[r²SCAN] BaMn2PAs [I4mm]: total magnetic moment per atom = 0.83 Bohr magnetons per atom
[PBEsol] VLiSi2O6 pyroxene, (001) face, film thickness 7.4 Å: total magnetic moment per atom = 0.20 Bohr magnetons per atom
[optB86b-vdW+U] Al6ZnMgEu2 [No. 21]: total magnetic moment per atom = 1.41 Bohr magnetons per atom
[AM05] Ni4Pt5Co [No. 123], (110) face, film thickness 7.6 Å: total magnetic moment per atom = 0.63 Bohr magnetons per atom
[LDA] MnFe2Ni2 [R-3m], (0001) surface, 8.0 Å film: total magnetic moment per atom = 2.04 Bohr magnetons per atom
[HSE12s] GdVO4 [I41/amd]: total magnetic moment per atom = 1.17 Bohr magnetons per atom
[HSE06] CoMnTe2 [No. 115], nanosheet, thickness of 3 layers: total magnetic moment per atom = 1.50 Bohr magnetons per atom
[PBEsol] MnFe2Ga [Immm], (010) surface, 6.0 Å film: total magnetic moment per atom = 1.78 Bohr magnetons per atom
[EV93] Co4Fe3Cr [No. 42] (remark: doubtful): total magnetic moment per atom = 1.05 Bohr magnetons per atom
[r²SCAN] TiMnS4 [P2/m], sheet, 1 layer: total magnetic moment per atom = 0.50 Bohr magnetons per atom
[PBEsol] GaAl3Fe8Cr4 [No. 215] (remark: doubtful): total magnetic moment per atom = 0.65 Bohr magnetons per atom
[PBEsol] AlCr5 [No. 123], (101) face, film thickness 5.5 Å (remark: doubtful): total magnetic moment per atom = 0.45 Bohr magnetons per atom
[r²SCAN] MoKCs2BrCl5 [No. 107]: total magnetic moment per atom = 0.30 Bohr magnetons per atom
[PBEsol] MnMgGe, thin film exposing the (100) face, ≈8 Å thick, Mg → Zn substitution at the outermost Mg sites: total magnetic moment per atom = 0.77 Bohr magnetons per atom
[PBEsol] V4In2CN [P-3m1], (10-10) surface, 12.9 Å film: total magnetic moment per atom = 0.09 Bohr magnetons per atom
[BLYP] Co2Fe2NbZr [No. 44] (remark: doubtful): total magnetic moment per atom = 0.51 Bohr magnetons per atom